{"formula": "AgGeSeS2", "sg": "C2/m, no. 12", "case": "two-dimensional crystal, 1L", "xc": "r2SCAN+D3(BJ)", "mean distance to the closest neighbouring atom [Å]": 2.307, "thickness excluding van der Waals radii [Å]": 8.269, "cell parameter a [Å]": 3.514, "cell length b [Å]": 13.18}
{"formula": "MoTlOCl4", "sg": "C2", "case": "sheet, 2 layers", "xc": "r2SCAN+rVV10", "mean distance to the closest neighbouring atom [Å]": 2.285, "thickness excluding van der Waals radii [Å]": 8.953, "mean layer spacing [Å]": 5.604}
{"formula": "YScIn2N4", "sg": "P4mm, no. 99", "case": "(110) slab, 11.7 Å slab", "xc": "HSE", "mean distance to the closest neighbouring atom [Å]": 2.250, "film thickness measured between the outermost atomic centers [Å]": 9.551, "minimum nearest-neighbour distance [Å]": 2.162}
{"formula": "arsenopyrite-type RhSb2", "case": "(001) slab, 6.0 Å slab", "xc": "r²SCAN", "mean distance to the closest neighbouring atom [Å]": 2.580, "film thickness measured between the outermost atomic centers [Å]": 3.627, "minimum nearest-neighbour distance [Å]": 2.549}
{"formula": "Rb2NaZrOF5", "sg": "I4mm, no. 107", "case": "(100) slab, 6.1 Å slab", "xc": "r²SCAN", "mean distance to the closest neighbouring atom [Å]": 2.214, "film thickness measured between the outermost atomic centers [Å]": 5.496, "minimum nearest-neighbour distance [Å]": 1.881}
{"formula": "Mn4GaAl", "case": "(100) film, about 8 Å thick ({110} on the underlying tetragonal axes), with Si for the outermost Al", "xc": "GGA-PBEsol", "remark": "doubtful", "mean distance to the closest neighbouring atom [Å]": 2.357, "thickness excluding van der Waals radii [Å]": 6.352, "first-neighbor distance from a substitutional site to the film's host atoms [Å]": 2.426}
{"formula": "HgGeSe", "sg": "Pmn2_1, no. 31", "case": "(100) slab, 7.8 Å slab", "xc": "GGA-PBEsol", "mean distance to the closest neighbouring atom [Å]": 2.594, "film thickness measured between the outermost atomic centers [Å]": 6.128, "minimum nearest-neighbour distance [Å]": 2.448}
{"formula": "NbCr", "sg": "Pm-3m, no. 221", "case": "(110) slab, 10.8 Å slab", "xc": "r²SCAN", "mean distance to the closest neighbouring atom [Å]": 2.620, "film thickness measured between the outermost atomic centers [Å]": 8.689, "minimum nearest-neighbour distance [Å]": 2.580}